Computed values

| Crystal | Symmetry | System | Functional | Remark | Result |
|---|---|---|---|---|---|
| additional titanium atom in the amorphous Ru72B28 matrix | - | initially placed in the largest voids and relaxed, averaged over sites | r2SCAN | a learned potential made the glass | Bader charge of Ti at the transition state of the easiest hop 1.46 e; atomic volume of Ti from Bader analysis, saddle point of the easiest hop 8.7 Å3; magnetic moment on Ti at the transition state for the lowest-energy-barrier hop 0 Bohr magnetons; closest-atom distance from Ti at the transition state of the lowest-barrier diffusion hop 2.32 Å |
| amorphous SiO2 with 4.1 OH/nm² | - | band of the antisymmetric Si-O stretch of O bonded to two Si (one mode per cell) at the reacting site after the step O-H* + SiMe3(OMe) → O-SiMe2(OMe)* + CH4, cell area 1.5 nm² | PBEsol | one small patch, and a learned potential made the glass; the product may have lower forms | average length of the stretching bonds 1.630 Å |
| cubic BAs | F-43m | C on As's site next to a vacancy of B, in its lowest form at each charge | DD-r2SCAN | the spin is unsure; not checked against measurements | E(1-/2-) - E_VBM 1.09 eV; pressure coefficient of the (-1/-2) transition level relative to the valence band maximum -2 meV/GPa; d[E_C − ε(-1/-2)]/dP -4 meV/GPa |
| Ta | Im-3m, no. 229 | substitutional Zn | PBEsol on r2SCAN geometries | not checked against measurements | dissolution energy of Zn, referenced to bulk Zn 0.49 eV |
| OH-terminated Si(111) (one OH per surface Si atom) | - | band of the antisymmetric Si-C stretch of CH3 bonded to Si (mixed with the rock of CH3 bonded to Si; 2 modes per cell) at the reacting site after the step O-H* + SiMe3(NMe2) → O-SiMe3* + HNMe2, cell area 1.2 nm² | r2SCAN+rVV10 | an idealized termination; the product may have lower forms | intensity-weighted band centre (harmonic) 690 cm⁻¹; harmonic wavenumber with deuterium substituted for hydrogen 553 cm⁻¹ |
| wurtzite ZnO | P63mc | Ag on Zn's site next to a vacancy of Zn, in its lowest form at each charge | r2SCAN | not checked against measurements | trace of the relaxation volume tensor for q = -2, E_F at the VBM 3.7 Å3; relaxation volume in charge state -2 with the Fermi level at the conduction band minimum 0.4 Å3; dΔE_f/dε for (001) in-plane biaxial strain (positive in tension), q = -2, ε_F = 0 at the VBM -44 meV/%; dE_f/dε for uniaxial stress ∥ [100] (ε > 0 in tension, q = -2, E_F = E_VBM, min. over orientations) -16 meV/%; upper limit over orientations of the formation energy vs. tensile strain slope, uniaxial stress along [100], charge -2, Fermi energy at the valence band edge -9 meV/% |
| α-Ga2O3 (R-3c) with Zr on 6.25% of the Ga sites (2.6×10²¹ cm⁻³) | - | periodic array of neutral dopants, at the undoped r2SCAN lattice, no spin-orbit coupling | r2SCAN | the same calculation in HSE06 missed its lab check | calculated doping-induced change in the separation of the host-like conduction and valence band edges 0.270 eV |
| amorphous gallium-zinc oxide (1:2 Ga:Zn) | - | Zn atom (bonded to 4 O; 3.97 Å from the defect) at interstitial H (charge -1; as a hydroxyl; nearest metals Zn at 2.4 Å, Zn at 2.5 Å, Ga at 2.6 Å, Zn at 2.7 Å and Ga at 3.2 Å) | r2SCAN | such values missed their lab check; a learned potential made the glass; the structure isn't a minimum in HSE06; metals trap two of the electrons, and in HSE06 such forms are almost never as stable as charge +1; includes a lasting rearrangement of the glass | ⁶⁷Zn NMR quadrupolar coupling parameter C_Q 17.2 MHz; η (EFG) 0.55 |
| HfSiO4 | I41/amd, no. 141 | Be interstitial, ground-state configuration along the migration path | r2SCAN | not checked against measurements | trace of the relaxation volume tensor for q = +2, E_F at the VBM 3.9 Å3; relaxation volume in charge state +2 with the Fermi level at the conduction band minimum 11.9 Å3 |
| step in which adsorbed AlH3F and adsorbed RuF4 react to give adsorbed RuHF4 and adsorbed AlH2F on Al/Ru-terminated RuAl(110) | - | - | optB88-vdW//rev-vdW-DF2 | this method puts whole depositions too far uphill | ΔE_rxn (species adsorbed separately) 0.02 eV |
| HfZrO4 | Pc | F on O's site next to Y on Hf's site, polar orthorhombic phase, Hf and Zr in alternate (001) planes, charge -1, spin 1/2, on the O site with 1 Hf and 2 Zr at a mean 2.11 Å, about C1 symmetry, nucleus: Y with 7 O at 2.15 to 3.00 Å and 1 F at 2.32 Å, part of the defect, 3.9 Å from the atom with the most spin | HSE06 | hardly checked against measurements for such a metal; this charge is never the stable one; the isotropic part lacks core polarization | isotropic HFCC of ⁸⁹Y -0.01 MHz; anisotropic ⁸⁹Y hyperfine parameter b (A∥ = a + 2b) -0.07 MHz |
| monoclinic ZrO2 | P21/c | Ni on Zr's site, charge 0, spin 1, about C1 symmetry, nucleus: Zr with 7 O at 2.05 to 2.28 Å, 3.87 Å from the atom with the most spin | HSE06 | hardly checked against measurements for such a metal; a lower, rearranged state exists; the isotropic part lacks core polarization | Zr-91 spin-dipolar hyperfine constant A_dip (A∥ = A_iso + 2A_dip) 0.20 MHz |
| amorphous multicomponent oxide with In, Ga and Zn cations in a mole ratio of 4:1:1 | - | In atom (bonded to 6 O at 2.06 to 2.26 Å), pristine structure from quench run 5 | HSE06 on r2SCAN geometries | such values missed their lab check, which had only other elements; a learned potential made the glass | ¹¹⁵In nuclear quadrupole coupling constant (C_Q) 221 MHz |
| bare Cu(111) | - | C atom (in C10H14CuO4; bonded to O and 2 C; one of 4 alike) of the adsorbed product of the step Cu(acac)2 → Cu(acac)* + acac*, coverage 1.14 per nm² | PBEsol ΔSCF on r2SCAN+rVV10 geometries | not checked against measurements; the product may have lower forms | XPS chemical shift of C 1s vs. C bonded to 4 H in CH4(g) (adsorbate-free surface work function added) -0.06 eV |
| amorphous InGaZnO4 containing an O_i defect | - | mean across sites | HISS | a learned potential made the glass; not checked against measurements; it may sooner change its charge at some sites; a lower hop is often missed | lowest single-hop barrier (charge -2, the spare oxide ion moves on) 1.05 eV |
| the aqueous oxidation of the Si-Si bond of Si(OH)F-Si on an edge of a ten-atom cage cut from silicon and capped with H, as on a (100) face (a cluster model of silicon) by H2O2 with HF | - | 3 further explicit waters, etchant at 1 mol/L, its parts already together, an alternative to the lowest path found, multistep oxidation | LC-ωPBE-D3(BJ)/SMD//B3LYP-D4 | this method missed its lab check | maximum Gibbs energy rise from the reactants or any minimum to a later transition state at 25 °C 88.0 kJ mol⁻¹ |
| initially bare GaN(10-10), after adsorbing 4.1 H per nm² | - | 0.99 nm² cell | HSE06//r2SCAN+rVV10 | - | shift of the vacuum level from the unmodified surface, relative to the potential deep in the slab 0.00 eV |
| alpha-Al2O3 | - | vacancy–Ga complex (V_Al–Ga_Al), charge 0, spin 3/2, about C1 symmetry, nucleus: Ga with 6 O at 1.87 to 2.06 Å, part of the defect, 2.03 Å from the atom with the most spin | HSE06 | a state with opposed spins is lower; the ground state is unsure | e²qQ/h for ⁶⁹Ga 13.7 MHz; quadrupole asymmetry parameter 0.26; site spin magnetisation (Voronoi-cell integration) -0.006 electrons; spin-up minus spin-down s occupation in the atom's PAW sphere -0.005 electrons; site-projected net spin of p character (PAW sphere) -0.007 electrons; N_d↑ − N_d↓ in the atom's PAW sphere 0.003 electrons |
| amorphous Ga-Zn oxide (Ga:Zn = 2:1) | - | Ga atom (neighbours O at 1.90, 1.91 and 1.97 Å; nearest metal Zn at 2.87 Å; 4.04 Å from the defect) with the most spin in its sphere at an O vacancy holding one H (charge 0; as H on metal; the missing O was bonded to 2 Ga and 1 Zn; nearest metals Ga at 1.8 Å, Ga at 1.8 Å, Zn at 2.2 Å, Ga at 3.0 Å and Zn at 3.1 Å) | HSE06 on r2SCAN geometries | not checked against measurements; a learned potential made the glass; this method's Ga and In couplings were 30 to 70% too small in two measured radicals; the isotropic part lacks core polarization; this form is never the stable one in HSE06 | ⁶⁹Ga isotropic hyperfine coupling constant 4204 MHz; smallest-magnitude principal component of the ⁶⁹Ga HFC tensor 4126 MHz; ⁶⁹Ga hyperfine coupling A_yy (intermediate-magnitude principal value) 4126 MHz; principal value of A(⁶⁹Ga) with the largest magnitude 4361 MHz |
| zinc-blende ZnS(110), with one H2S for each top Zn, a third of them split into SH and H | - | surface S atom (bonded to Zn, and to W of the adsorbate; accepting 2 H bonds from S; 0.2 Å below the adsorbate-free surface's top heavy atom) beside the adsorbed product of the step S-H* + WF6 → S-WF5* + HF, coverage 0.82 per nm² | r2SCAN on r2SCAN+rVV10 geometries | the surface is metastable, as it has a lower form; the product may have lower forms; less sure, as electrons probably drifted into a level that the hole pulls down | net Bader charge of the core-ionized sulfur atom, core-hole charge included -0.50 e |
| wurtzite BeO | - | vacancy–Li complex (V_O–Li_Be), lowest-energy configuration for each charge state | r2SCAN | not checked against measurements | trace of the relaxation volume tensor for q = +1, E_F at the VBM 7.1 Å3; relaxation volume in charge state +1 with the Fermi level at the conduction band minimum 15.0 Å3; dΔE_f/dε for (001) in-plane biaxial strain (positive in tension), q = +1, ε_F = 0 at the VBM -128 meV/%; dE_f/dε for uniaxial stress ∥ [100] (ε > 0 in tension, q = +1, E_F = E_VBM, min. over orientations) -70 meV/%; upper limit over orientations of the formation energy vs. tensile strain slope, uniaxial stress along [100], charge +1, Fermi energy at the valence band edge -38 meV/% |
| surface-hydroxylated anatase TiO2(001) (4.7 OH_t/nm²) | - | surface O atom (bonded to H and 2 Ti; 1.2 Å below the adsorbate-free surface's top heavy atom) beside intact adsorbed SiF4, adsorption density 0.78 nm⁻² | r2SCAN+rVV10 | the real surface's full reconstruction is left out | length of the O–H bond 0.97 Å; shortest O–Ti bond 1.89 Å; longest O–Ti bond length 2.16 Å |
| amorphous HfO2 with 6.7 OH per nm², then modified (OH replaced by F: 5.0 per nm²) | - | recoil ejection of HfF from the surface, kick along the outward normal to the group HfF as a whole with ligands that it shared with its neighbours, which has 5 Hf-O and 1 F-Hf bonds to the surface and whose Hf lies 4.36 Å below the highest atom, 1.19 nm² cell at 0 K | r2SCAN molecular dynamics | not checked against measurements; a learned potential made the glass | estimated outward translational kinetic energy of emitted HfF2O far from the surface, given a recoil of 28.18 eV 2.02 eV |
| amorphous Ga2O3 | - | O atom (bonded to 3 Ga at 1.82 to 1.99 Å) (the lower in coupling of 2 such), defect-free, quenched sample 8 | HSE06 on r2SCAN geometries | such values missed their lab check; a learned potential made the glass | ¹⁷O C_Q 5.28 MHz |
| InAlP2 | P-4m2, no. 115 | Ge substituting for P | DD-RSH-CAM | - | shortest Ge–Al separation, defect charge +1 2.47 Å; distance of the Ge atom from the lattice site, charge +1 0.26 Å; shortest Ge–Al separation, defect charge 0 2.45 Å; distance of the Ge atom from the lattice site, charge 0 0.14 Å; shortest Ge–Al separation, defect charge -1 2.43 Å; distance of the Ge atom from the lattice site, charge -1 0.04 Å |
| InP | - | O–O complex (O_P–O_P), charge +2, C2v symmetry, atom: one of the defect's two O, with 3 In as neighbours | r2SCAN | the structure may be metastable in r2SCAN | maximum eigenvalue of the atom's 3×3 on-site Hessian block (all other atoms frozen) 8.93 eV/Å²; middle eigenvalue of the on-site force-constant matrix with all other atoms held fixed 8.24 eV/Å²; lowest eigenvalue of the single-atom Hessian (all other atoms frozen) 2.82 eV/Å² |
| wet-etch step in which water, helped by NH3, breaks the Si-Si bond of Si(OH)2-Si on an edge of a ten-atom silicon cluster terminated by H (cluster model of the (100) Si face) | - | 3 added explicit waters, c(etchant) = 1 mol/L, along the associative path | ωB97M-V/C-PCM//B3LYP-D4 | this method missed its lab check | product-complex free energy at 25 °C, referenced to the free reactants -62.4 kJ mol⁻¹ |
| the reaction Al(CH3)2Cl* → Al(CH3)2* + Cl* on Rh(100) | - | - | rev-vdW-DF2 | this method missed its lab check; it probably has a faster way to split | activation energy from the adsorbed reactant 0.21 eV; apparent activation barrier, referenced to the gas-phase reactant -2.02 eV |
| dissociative electron ionisation of an isolated Co(CF3)(CO)3 molecule into Co(CO)3⁺, neutral CF3 and 2 outgoing electrons | - | - | B2GP-PLYP-D3(BJ)//ωB97X-D3(BJ) | not checked against measurements; a ground state's spin is unsure | thermochemical threshold at 0 K 9.92 eV |
| Si dangling bond back-bonded to two Si and one O near the HfO2/Si(001) interface | - | 0.4 Å into the Si from interface 1, the upper (001) face of Si against HfO2, total charge 0, reaction: Si-H → bare Si + H in a nearby bond | HSE06 + transition-state theory with a kT/h prefactor | one path at one site in one model; this method missed its lab check | log₁₀ of the forward reaction rate (s⁻¹) including zero-point energy at 125 °C -22.0; log₁₀ of the forward reaction rate (s⁻¹) including zero-point energy at 400 °C -7.5 |
| subsurface fluorine occupying an interstitial position in Si-terminated TaSi2(10-12) | - | F coverage 4.9 atoms/nm² (5 per cell), most weakly bound atom at its most stable subsurface site within 2.15 Å of the surface, the rest staying adsorbed | r2SCAN+rVV10 on rescaled rev-vdW-DF2 geometries | the same calculation in rev-vdW-DF2 missed its lab check on pure metals; a host atom moved far off its site | energy relative to adsorbed F 3.48 eV |
| a shorted capacitor of polar (Pca21) Hf0.5Zr0.5O2 (111) between Ir(111) electrodes | - | 6 cation planes thick, ordered alloy, fcc Ir strained to fit the film, abrupt single-domain model, polarization counted from cubic fluorite, with 1/2 O removed for each outermost cation at its top interface, polarized away from the top interface, planes counted from the interface that the polarization points away from | r2SCAN+rVV10 | not checked against measurements | cation–anion polar displacement along the film normal in cation plane 2 0.17 Å; cation–anion polar displacement along the film normal in cation plane 3 0.18 Å; cation–anion polar displacement along the film normal in cation plane 4 0.18 Å; cation–anion polar displacement along the film normal in cation plane 5 0.18 Å; cation–anion polar displacement along the film normal in cation plane 6 0.24 Å |